DFT results

Within r2SCAN-D4//ωB97X-D3(BJ), the gas-phase dissociative electron attachment e⁻ + Ni(NMe2) → Ni⁻ + NMe2 (remark: not checked against measurements; the double hybrid and the other functionals disagree) is found to have an E_th (thermochemical, 0 K) of 1.37 eV.
The initial uptake of (1-ethyl-1,4-cyclohexadiene)(ethylbenzene)ruthenium after the inhibitor ethanol (100 Pa; a full layer wherever it stays) on clean TiN(100) vs. a-SiO2 with 4.1 OH/nm² (precursor at 10 Pa) was studied in transition-state theory on optB88-vdW//r2SCAN+rVV10 (no better than guessing on published processes) (remark: r2SCAN+rVV10 missed its lab check on sticking probabilities; first steps on ideal surfaces, not a film's selectivity; one patch of a glass that a learned potential made; the limits are for a further step that takes 1 s or no time; the reference surface relaxed to a lower form; the slab has a lower form; this approach missed its lab check on selectivity; uptake on SiO2 is rough; uptake on TiN(100) may be too low), where its lower bound of log10 of the TiN(100)-to-SiO2 uptake-rate ratio at 250 °C equals -55.4, its lower bound of log10 of the TiN(100)-to-SiO2 uptake-rate ratio at 350 °C equals -47.3, its upper-bound log10 uptake-rate ratio TiN(100)/SiO2 at 250 °C equals -50.9 and its upper-bound log10 uptake-rate ratio TiN(100)/SiO2 at 350 °C equals -41.5.
The point defect Ge(Ba) in rhombohedral barium titanate was studied in DFT-HSE06, where its closest germanium–oxygen distance, charge state +2 equals 1.81 Å, its magnitude of the Ge displacement from its lattice site for defect charge +2 equals 1.14 Å, its closest germanium–oxygen distance, charge state 0 equals 2.00 Å and its magnitude of the Ge displacement from its lattice site for defect charge 0 equals 0.79 Å.
Within ωB97M-V//r2SCAN+rVV10, SOCl2 on the bare p(2×2)-reconstructed Si(100) surface with buckled dimers (coverage 0.85 per nm², intact) (remark: the same calculation in r2SCAN+rVV10 missed its lab check; at best metastable, as a reacted form is lower in r2SCAN+rVV10; a bond of the surface opens) is found to have a ΔE_ads (negative means binding) of -2.75 eV.
Within DFT-r2SCAN, an O atom (bonded to 4 In; 3.02 Å from the defect) at interstitial H (charge +1; as a hydroxyl; nearest metals Zn at 2.3 Å, In at 2.6 Å, In at 2.7 Å, In at 2.7 Å and Zn at 3.0 Å) in amorphous mixed oxide of indium, gallium and zinc in the atomic proportions 5:1:3 (remark: not checked against measurements; a learned potential made the glass; without the cell's charged background, about 0.2 eV higher per unit of positive charge; with the core hole its sign may differ) is found to have an O 1s binding energy shift in the initial-state approximation, relative to the O mean in the pristine film of 0.09 eV and an initial-state O 1s core-level binding energy shift relative to the same atom in the defect-free structure of 0.29 eV.
The ligand transfer O* + NbF5 → O-NbF4* + F*, which hands F to a top Ga atom (originally bonded to 3 O) on pristine β-Ga2O3(010) (1.37 nm² cell) was studied in rev-vdW-DF2//r2SCAN+rVV10 (remark: not checked against measurements; other bonds change too; the surface is metastable, as it has a lower form), where its reaction energy ΔE = E(product) − E(separated reactants), most favorable site found equals -4.01 eV.
Within HSE06 on r2SCAN+rVV10 geometries, In-substituted wurtzite GaN (25% cation-site substitution) (stress-free, one quasi-random Ga36In12N48 cell, lowest unconstrained path found for polarization reversal in 48 formula units) is found to have a calculated band-gap energy (at the transition state) of 2.27 eV.
scandium-doped ZrO2 in the polar Pca2_1 phase, Sc on 18.8% of cation sites with compensating V_O on 4.69% of O sites (stress-free, one quasi-random Zr26Sc6O61 cell) was studied in DFT-r2SCAN (remark: a more distorted form of the stress-free polar phase is lower), where its orientationally averaged static dielectric constant, clamped cell equals 28.7, its low-frequency dielectric constant along [100], the long axis, at constant strain equals 22.2, its ε_22^S (static) equals 27.7 and its clamped static relative permittivity along the polar axis c equals 36.3.